DFT results

Calculations on Sr4Pd8InGa3 (space group Fmm2) with PET-OMat-S (machine-learned potential) yield a bulk modulus B_0 of 49 GPa. Calculations on HfCuGeSi (space group P4/nmm) with SevenNet-0 (machine-learned potential) yield a bulk modulus B_0 of 119 GPa. Calculations on Ta2NbAl2 (space group P4/mbm) with PET-MAD-S 1.6 (machine-learned potential) yield a bulk modulus B_0 of 164 GPa. With PBEsol, we obtain for AgHg₂AlS₄ (space group I4̄2m) a bulk modulus B_0 of 66 GPa.